r²SCAN+rVV10 run on Ge(100)-(2×1) with one OH and one H on each dimer, all OH on the same side of the dimer row, after replacing 3.1 OH per nm² by F, removal of one surface atom as GeF2(g), 1.28 nm² cell (remark: not checked against measurements; an upper bound) finished: removal energy (at the easiest site found, with any ligands taken from the surface) = 3.85 eV
transition-state theory on HSE06-D3(BJ)//r²SCAN+rVV10 run on H-Si(110) surface with each top Si atom singly terminated, etch step Br2(g) → Br (held as an anion, near the surface but with no covalent bond to it) + Br (on a further Si and its neighbour Si), with the surface's Si-Si parted (the first reaction of Br2 near the Si-Si chain bond of (*Si)(*SiH)2SiBr), 1.25 nm² cell (remark: r2SCAN+rVV10 missed its lab check on barriers; a lower path may exist; another bond may react more easily) finished: log10 of the rate of crossing the barrier in s⁻¹ (from the gas at 1 Torr, per free site, 25 °C) = -7.9, log10 of the rate of crossing the barrier in s⁻¹ (from the gas at 1 Torr, per free site, 250 °C) = -3.6, log10 of the rate of crossing the barrier in s⁻¹ (from the gas at 1 Torr, per free site, 600 °C) = -1.2, log10 of the rate constant of crossing the barrier in s⁻¹ (from the adsorbed state, 25 °C) = -3.1, log10 of the rate constant of crossing the barrier in s⁻¹ (from the adsorbed state, 250 °C) = 3.5, log10 of the rate constant of crossing the barrier in s⁻¹ (from the adsorbed state, 600 °C) = 7.0
GGA-PBEsol run on Ru vacancy in a stack of amorphous Al2O3 between Ru(0001) electrodes, 4.2 Å inside the electrode from interface 1, at a site bonded to 12 Ru, 10.5×10¹³ per cm² (remark: one site in one model; only its sign was checked against measurements) finished: shift of the electron barrier (positive if the effective work function rises) = 0.01 eV
transition-state theory on HSE06-D3(BJ)//r²SCAN+rVV10 with a ωB97M-V cluster correction run on silylated a-SiO2 (OSiMe3: 2.1 nm⁻², OH: 2.1 nm⁻²), etch step (*O)3Si(OH) + HF(g) + HF(g) → (*O)2SiF(OH) + *OH + HF(g) (HF breaking the Si-O back bond, with a second HF as the proton's relay), at the Si that starts bonded to O at 1.60, O at 1.61, O at 1.62 and O at 1.65 Å, whose 1.60 Å bond breaks, 1.45 nm² cell (remark: r2SCAN+rVV10 missed its lab check on barriers; a higher saddle may lie on the way; one patch of a glass that a learned potential made; one site of one small amorphous model) finished: log10 of the rate constant of crossing the barrier in s⁻¹ (from the adsorbed state, 25 °C) = -13.4, log10 of the rate constant of crossing the barrier in s⁻¹ (from the adsorbed state, 250 °C) = -3.0, log10 of the rate constant of crossing the barrier in s⁻¹ (from the adsorbed state, 600 °C) = 2.4
TASK run on near-interface V_Ga, fully strained (pseudomorphic) In0.5Ga0.5As on InP(001), 5.2 Å into the In0.5Ga0.5As from interface 1, at a site bonded to 4 As (remark: one site in one model; the defect moves or rebonds away from this site; not converged with the cell's size; the same calculation in HSE06 missed its lab check) finished: effective correlation energy U (charge +2) = -0.57 eV, effective correlation energy U (charge +1) = 1.46 eV
HSE06 run on zinc-blende gallium phosphide in F-43m, W_Ga center, charge +1, spin 1, about Td symmetry, nucleus: W with 4 P at 2.36 Å, part of the defect and with the most spin finished: net spin on the atom (in its Voronoi cell) = 1.503 electrons, net s spin on the atom (in its PAW sphere) = 0.113 electrons, net p spin on the atom (in its PAW sphere) = 0.001 electrons, net d spin on the atom (in its PAW sphere) = 1.228 electrons, net f spin on the atom (in its PAW sphere) = -0.001 electrons
r²SCAN ΔSCF on r²SCAN+rVV10 geometries run on a-Al2O3 with F coverage of 7.2 nm⁻², C atom (bonded to 3 H and N; one of 4 alike) of intact adsorbed SiMe2(NMe2)2, coverage 0.90 per nm² (remark: not checked against measurements; one small patch, and a learned potential made the glass; the surface is metastable, as it has a lower form) finished: core-level C 1s binding-energy shift (relative to C bonded to 3 H and N in gaseous SiMe2(NMe2)2) = 1.53 eV, initial-state part of the C 1s shift (relative to C bonded to 3 H and N in gaseous SiMe2(NMe2)2) = 2.34 eV, final-state (screening) part of the C 1s shift (relative to C bonded to 3 H and N in gaseous SiMe2(NMe2)2) = -0.81 eV
r²SCAN run on Ta2N in P-31m, Ge migration by the interstitial mechanism finished: Bader charge of Ge (in the lowest state) = -1.30 e, magnetic moment of Ge (in the lowest state) = 0 μB, relaxation volume (in the lowest state) = 19.2 Å³, shortest Ge-Ta distance (in the lowest state) = 2.37 Å, shortest Ge-N distance (in the lowest state) = 2.71 Å
LAK with a full core hole on r²SCAN geometries run on amorphous 1:1:2 indium-gallium-zinc oxide, O atom (neighbours Zn at 1.91 Å (which has 4 O), Zn at 1.93 Å (4 O), In at 2.06 Å (5 O)), defect-free, quenched sample 7, 1 eV broadening, energy scale calibrated to ZnO's measured peak (remark: such values missed their lab check; a learned potential made the glass) finished: onset of the O K-edge absorption (where the cross-section reaches 0.25 Mb) = 531.36 eV, centroid of the O K-edge absorption (over 528 to 548 eV) = 538.66 eV, peak energy of the O K-edge absorption (1st of 4 peaks) = 534.2 eV, peak energy of the O K-edge absorption (2nd of 4 peaks) = 537.9 eV, peak energy of the O K-edge absorption (3rd of 4 peaks) = 541.3 eV, peak energy of the O K-edge absorption (4th of 4 peaks) = 547.0 eV
r²SCAN+rVV10 run on amorphous phase of GeO2, one H2O molecule, at one cell's bottleneck, centred 2.43 Å from the nearest atom of the undisturbed glass, closest contact H to O 1.84 Å, at the transition state (remark: a learned potential made the glass; the gas only turns or shifts at the saddle; a lower path may be missing) finished: Bader charge of the molecule = -0.02 e, longest bond length in the molecule = 0.972 Å, largest displacement of an atom of the glass = 0.35 Å, strain energy of the glass = 0.24 eV
DD-r²SCAN run on monoclinic HfO2 in P21/c, C on O's site next to Si on Hf's site, on the O site with 4 Hf neighbours at a mean 2.20 Å, net spin 0 μB at charge 0 and 1 μB at charge -1 (remark: it has rearranged away from the named sites; one charge is never the lowest (negative U); a lower electronic state was found; one vibration describes it poorly; the host also self-traps holes; such values missed their lab check) finished: emission width at 0 K (hole capture at charge -1) = 0.49 eV
LAK on r²SCAN geometries run on amorphous 3:1:1 indium-gallium-zinc oxide, O atom (bonded to 2 In and 1 Ga; 2.88 Å from the defect) at an O vacancy holding one H (charge +1; as H on metal; the missing O was bonded to 3 In; nearest metals In at 2.0 Å, In at 2.1 Å, In at 2.3 Å, Zn at 2.8 Å and Ga at 3.3 Å) (remark: such values missed their lab check; a learned potential made the glass; includes a lasting rearrangement of the glass) finished: quadrupole coupling C_Q of ¹⁷O = 3.55 MHz